DFT results

Crystal, Symmetry, System, Theory, Work function [eV]
rutile-type PdF₂(1 0 0), "P4₂/mnm, No. 136", film 12.0 angstroms in thickness, DFT (LDA), 7.1
FeB-type TiSi(1 0 0), -, film 9.7 angstroms in thickness, DFT-PBE, 3.0